Q: What does r²SCAN+rVV10 give for chromium(110)/boron oxide (01-11) (remark: this method failed a lab check: work of separation)?
A: The ideal work of separation (W_sep) is 0.94 J m⁻².

Task: estimate the r²SCAN+rVV10 result for Pm-3m VIr3(110) on P63/mmc Pt2B(0001).
Answer: ideal work of separation (W_sep) 4.19 J m⁻², closest atomic contact across the interface 2.54 Å and Φ(film) − Φ(substrate) -0.60 eV

Task: estimate the r²SCAN+rVV10 result for tantalum diboride (10-12)/calcium sulfide (100) (remark: this method failed a lab check: work of separation).
Answer: ideal work of separation (W_sep) 1.30 J m⁻²

Task: estimate the r²SCAN+rVV10 result for a lead(111)/lanthanum hexaboride (111) stack.
Answer: separation work 0.77 J m⁻², interfacial work of adhesion (bounded above by 2γ of the metal) 0.77 J m⁻², equilibrium wetting angle θeq 49 degrees and interfacial spacing d 2.58 Å

Q: What does r²SCAN+rVV10 give for chromium aluminum carbide (0001)/indium monoselenide (0001) [P6₃/mmc] (remark: this method failed a lab check: work of separation)?
A: The ideal work of separation (W_sep) is 1.73 J m⁻².

Task: estimate the r²SCAN+rVV10 result for niobium diantimonide (001)/CaPdF₆(01-12) (remark: this method failed a lab check: work of separation).
Answer: ideal work of separation (W_sep) 4.36 J m⁻²

Q: What does r²SCAN+rVV10 give for a tantalum(110)/Ti-terminated Ti₂AlC(0001) stack?
A: The separation work is 4.86 J m⁻², the interfacial work of adhesion (bounded above by 2γ of the metal) is 4.86 J m⁻², the equilibrium wetting angle θeq is 46 degrees and the interfacial spacing d is 2.50 Å.

Q: What does r²SCAN+rVV10 give for Tl(0001) on CoSi(110) (FeSi structure)?
A: The separation work is 1.29 J m⁻², the interfacial work of adhesion (bounded above by 2γ of the metal) is 0.94 J m⁻², the equilibrium wetting angle θeq is 0 degrees and the interfacial spacing d is 1.90 Å.

Q: What does r²SCAN+rVV10 give for P4/mmm MnPt(110) on Pnma PtSi(101)?
A: The ideal work of separation (W_sep) is 3.50 J m⁻², the closest atomic contact across the interface is 2.42 Å and the Φ(film) − Φ(substrate) is -0.62 eV.

Q: What does r²SCAN+rVV10 give for Y₃GaO₆(110)/tantalum pentoxide (100)?
A: The ideal work of separation (W_sep) is 1.15 J m⁻², the closest atomic contact across the interface is 2.00 Å and the interfacial dipole energy is -1.40 eV.

Task: estimate the r²SCAN+rVV10 result for a chromium(110)/tantalum carbide (001) stack.
Answer: separation work 3.16 J m⁻², interfacial work of adhesion (bounded above by 2γ of the metal) 3.16 J m⁻², equilibrium wetting angle θeq 89 degrees and interfacial spacing d 1.76 Å

Task: estimate the r²SCAN+rVV10 result for strontium titanate (110)/silicon carbide (110) [F-43m].
Answer: ideal work of separation (W_sep) 3.02 J m⁻², closest atomic contact across the interface 1.67 Å and interfacial dipole energy -1.38 eV

Task: estimate the r²SCAN+rVV10 result for praseodymium dihydride (111)/silver copper sulfide (100) (remark: this method failed a lab check: work of separation).
Answer: ideal work of separation (W_sep) 1.91 J m⁻²

Task: estimate the r²SCAN+rVV10 result for gadolinium oxide (110)/lead sulfide (100).
Answer: ideal work of separation (W_sep) 0.80 J m⁻², closest atomic contact across the interface 2.31 Å and interfacial dipole energy -1.33 eV

Q: What does r²SCAN+rVV10 give for P63mc GaN(11-20) on P-4m2 Si3Ge(112) [diamond structure (110)]?
A: The ideal work of separation (W_sep) is 2.41 J m⁻², the closest atomic contact across the interface is 1.78 Å and the interfacial dipole energy is -0.49 eV.

Task: estimate the r²SCAN+rVV10 result for lanthanum monosulfide (100)/SrSi₆N₈(100) (remark: this method failed a lab check: work of separation).
Answer: ideal work of separation (W_sep) 1.77 J m⁻²